Calculated properties

HSE06 on r2SCAN geometries run on Ga₂O₃ with an amorphous structure, O atom (bonded to 3 Ga; 3.69 Å from the defect) at an O vacancy holding one H (charge +1; as H on metal; the missing O was bonded to 3 Ga; nearest metals Ga at 1.8 Å, Ga at 2.1 Å, Ga at 2.4 Å, Ga at 3.2 Å and Ga at 3.5 Å) (remark: such values missed their lab check; a learned potential made the glass) finished: nuclear quadrupole coupling constant C_Q of ¹⁷O = 5.61 MHz